First-principles data

Within the study of adsorption in HSE06+D4 (starting from r2SCAN's structures), the (001) surface of scheelite-type CaMoO4 in I41/a is found to have a ΔE_ads of H (HSE06-D4) of 0.39 eV.

The (100) face of monoclinic AuSbTe in No. 12 was studied in the study of adsorption in HSE06+D4 (starting from r2SCAN+rVV10's structures), where its ΔE_ads of H (HSE06-D4) equals 0.34 eV, its ΔE_ads of Cl (HSE06-D4) equals -0.65 eV and its HSE06+D4 adsorption energy difference (H minus Cl) equals 0.98 eV.

The (001) face of orthorhombic Zr3Ni5 in No. 63 was studied in the study of adsorption in HSE06+D4 (starting from r2SCAN's structures), where its ΔE_ads of H (HSE06-D4) equals -1.06 eV, its energy of adsorption of OH from the D4-corrected HSE06 hybrid functional equals -2.02 eV and its hydrogen adsorption energy minus OH adsorption energy from HSE06 with the D4 dispersion correction equals 0.96 eV.

Within the study of adsorption in HSE06+D4 (starting from r2SCAN's structures), the (100) face of monoclinic Pd5S2 in No. 15 is found to have a ΔE_ads of H (HSE06-D4) of -0.49 eV, a ΔE_ads of S (HSE06-D4) of -0.64 eV and a HSE06+D4 adsorption energy difference (H minus S) of 0.16 eV.

Within the study of adsorption in HSE06+D4 (starting from r2SCAN's structures), the (001) face of monoclinic AlNbO4 is found to have a ΔE_ads of H (HSE06-D4) of 0.41 eV.

The (10-14) face of rhombohedral HfTiC2 in No. 166 was studied in the study of adsorption in HSE06+D4 (starting from r2SCAN's structures), where its ΔE_ads of H (HSE06-D4) equals -0.80 eV, its ΔE_ads of S (HSE06-D4) equals -1.58 eV and its HSE06+D4 adsorption energy difference (H minus S) equals 0.78 eV.

The (041) face of orthorhombic Ag5Au2Al in No. 55 was studied in the study of adsorption in HSE06+D4 (starting from r2SCAN's structures), where its ΔE_ads of H (HSE06-D4) equals -0.11 eV, its ΔE_ads of Cl (HSE06-D4) equals -1.34 eV and its HSE06+D4 adsorption energy difference (H minus Cl) equals 1.23 eV.

The (130) surface of Nb4GaC2 in Cmcm was studied in the study of adsorption in HSE06+D4 (starting from r2SCAN's structures), where its ΔE_ads of H (HSE06-D4) equals -1.53 eV, its ΔE_ads of Cl (HSE06-D4) equals -2.92 eV and its HSE06+D4 adsorption energy difference (H minus Cl) equals 1.39 eV.

Within the study of adsorption in HSE06+D4 (starting from r2SCAN+rVV10's structures), the (11-20) face of wurtzite CdS (remark: at this coverage) is found to have a ΔE_ads of H (HSE06-D4) of 1.45 eV.

The (102) surface of stannite CuZn2GaSe4 in I-42m was studied in the study of adsorption in HSE06+D4 (starting from r2SCAN's structures) (remark: at this coverage), where its ΔE_ads of H (HSE06-D4) equals 0.69 eV.

Within the study of adsorption in HSE06+D4 (starting from r2SCAN's structures), the (010) face of wurtzite-kesterite Cu2ZnSiS4 is found to have a ΔE_ads of H (HSE06-D4) of 1.49 eV.

The (100) surface of Sm2C2Te in C2/c (slab: large) was studied in the study of adsorption in HSE06+D4 (starting from r2SCAN's structures), where its ΔE_ads of H (HSE06-D4) equals -0.23 eV.

The (0001) face of hexagonal Hf5Rh3 in No. 193 was studied in the study of adsorption in HSE06+D4 (starting from r2SCAN's structures), where its ΔE_ads of H (HSE06-D4) equals -1.361 eV.

The (101) face of tetragonal AgCd2InSe4 in No. 121 was studied in the study of adsorption in HSE06+D4 (starting from r2SCAN+rVV10's structures) (remark: at this coverage), where its ΔE_ads of H (HSE06-D4) equals 1.00 eV.

Within the study of adsorption in HSE06+D4 (starting from r2SCAN's structures), the (012) face of orthorhombic HfZrN in No. 31 is found to have a ΔE_ads of H (HSE06-D4) of -1.543 eV.

The (31-1) surface of Hf5Sn2 in C2/m was studied in the study of adsorption in HSE06+D4 (starting from r2SCAN's structures), where its ΔE_ads of H (HSE06-D4) equals -1.456 eV.

The (0001) face of rhombohedral PdAu6 in No. 166 was studied in the study of adsorption in HSE06+D4 (starting from r2SCAN's structures), where its ΔE_ads of H (HSE06-D4) equals 0.05 eV, its energy of adsorption of CO from the D4-corrected HSE06 hybrid functional equals -0.94 eV and its hydrogen adsorption energy minus CO adsorption energy from HSE06 with the D4 dispersion correction equals 0.99 eV.

Within the study of adsorption in HSE06+D4 (starting from r2SCAN's structures), the (121) face of orthorhombic Tm3Cu4Ge4 in No. 71 is found to have a ΔE_ads of H (HSE06-D4) of -0.52 eV, an energy of adsorption of CO from the D4-corrected HSE06 hybrid functional of -0.85 eV and a hydrogen adsorption energy minus CO adsorption energy from HSE06 with the D4 dispersion correction of 0.33 eV.

Within the study of adsorption in HSE06+D4 (starting from r2SCAN+rVV10's structures), the (010) surface of Ag2CdSnSe3S in Cm (remark: at this coverage) is found to have a ΔE_ads of H (HSE06-D4) of 0.71 eV.

The (10-110) face of rhombohedral HfZr4C5 in No. 166 was studied in the study of adsorption in HSE06+D4 (starting from r2SCAN's structures), where its ΔE_ads of H (HSE06-D4) equals -0.81 eV, its energy of adsorption of OH from the D4-corrected HSE06 hybrid functional equals -0.006 eV and its hydrogen adsorption energy minus OH adsorption energy from HSE06 with the D4 dispersion correction equals -0.81 eV.

Within the study of adsorption in HSE06+D4 (starting from r2SCAN's structures), the (001) face of tetragonal In2S3 in No. 141 (remark: at this coverage) is found to have a ΔE_ads of H (HSE06-D4) of 0.82 eV.

Within the study of adsorption in HSE06+D4 (starting from r2SCAN's structures), the (110) surface of TiVTc2 in Fm-3m is found to have a ΔE_ads of H (HSE06-D4) of -1.25 eV, an energy of adsorption of OH from the D4-corrected HSE06 hybrid functional of -2.12 eV and a hydrogen adsorption energy minus OH adsorption energy from HSE06 with the D4 dispersion correction of 0.87 eV.

The (110) face of tetragonal Nb5As4 in No. 87 was studied in the study of adsorption in HSE06+D4 (starting from r2SCAN's structures), where its ΔE_ads of H (HSE06-D4) equals 0.01 eV, its ΔE_ads of S (HSE06-D4) equals -1.31 eV and its HSE06+D4 adsorption energy difference (H minus S) equals 1.32 eV.

The (31-1) face of monoclinic Zr4Ga2S in No. 12 was studied in the study of adsorption in HSE06+D4 (starting from r2SCAN's structures), where its ΔE_ads of H (HSE06-D4) equals -1.45 eV.

The (100) surface of LaIr4B4 in P42/n was studied in the study of adsorption in HSE06+D4 (starting from r2SCAN's structures), where its ΔE_ads of H (HSE06-D4) equals -0.48 eV, its ΔE_ads of S (HSE06-D4) equals -1.56 eV and its HSE06+D4 adsorption energy difference (H minus S) equals 1.08 eV.

The (130) face of orthorhombic YTi4N6 in No. 63 was studied in the study of adsorption in HSE06+D4 (starting from r2SCAN's structures) (remark: at this coverage), where its ΔE_ads of H (HSE06-D4) equals -0.64 eV.

The (011) surface of HfZrO in P21/c (slab: large) was studied in the study of adsorption in HSE06+D4 (starting from r2SCAN's structures), where its ΔE_ads of H (HSE06-D4) equals -0.91 eV.

The (010) face of orthorhombic ZrRhCu2 in No. 59 was studied in the study of adsorption in HSE06+D4 (starting from r2SCAN's structures), where its ΔE_ads of H (HSE06-D4) equals -0.819 eV.

The (001) face of tetragonal La3Ta2P2N4 in No. 139 was studied in the study of adsorption in HSE06+D4 (starting from r2SCAN's structures), where its ΔE_ads of H (HSE06-D4) equals 0.72 eV, its ΔE_ads of Cl (HSE06-D4) equals -0.55 eV and its HSE06+D4 adsorption energy difference (H minus Cl) equals 1.28 eV.

Within the study of adsorption in HSE06+D4 (starting from r2SCAN's structures), the (111) face of orthorhombic W2B in No. 63 is found to have a ΔE_ads of H (HSE06-D4) of -1.083 eV.

The (20-21) face of hexagonal LaNi6Si4 in No. 187 was studied in the study of adsorption in HSE06+D4 (starting from r2SCAN's structures), where its ΔE_ads of H (HSE06-D4) equals -0.93 eV, its energy of adsorption of CO from the D4-corrected HSE06 hybrid functional equals -2.11 eV and its hydrogen adsorption energy minus CO adsorption energy from HSE06 with the D4 dispersion correction equals 1.18 eV.

The (110) face of orthorhombic Bi3FeO6 in No. 36 was studied in the study of adsorption in HSE06+D4 (starting from r2SCAN's structures), where its ΔE_ads of H (HSE06-D4) equals -0.57 eV.